First-principles data

monoclinic MoReS₂Te₂ (space group Cm, monoclinic), strained +2.4% in shear between [001] and [010] by rVV10 => theoretical bandgap energy 0.00 eV
monoclinic C₂N₂O₆S₂ (space group C2/c, monoclinic), at p = 4.5 GPa by PET-OMat-S+D3(BJ) (machine-learned potential) => V/N 11.0 A^3/atom
zinc blende InP, strained +2.25% in shear between [001] and [110] by DFT-r2SCAN => theoretical direct band gap 0.956 eV [expt.: unstrained InP (cubic (-43m), F-43m): band gap 1.35 eV]
BaNi2Ga5 (space group Immm) by DFT-PBEsol => ΔHf -0.47 eV per atom
trigonal VPt₂Se₅Te (space group P3m1, trigonal) by r2SCAN+SOC => net spin moment 0.16 μB per atom
monoclinic Pt₂Pd₂Co₅ (space group C2/m, monoclinic) by EAM (force field) => K0 213 GPa
trigonal Al₄W₂Mo₃ (space group P3̄m1, trigonal) by PET-OMAD-S (machine-learned potential) => V/N 15.1 A^3/atom
tetragonal ordered Hf₀.₇₅Zr₀.₂₅Fe (space group P4/mmm, tetragonal) by DFT-PBEsol => V/N 14.9 A^3/atom